DFT results

We ran GAM on CaTcF6 (space group Fm-3m) and found that its total-energy difference E − E_P312 is -19.30 meV/atom.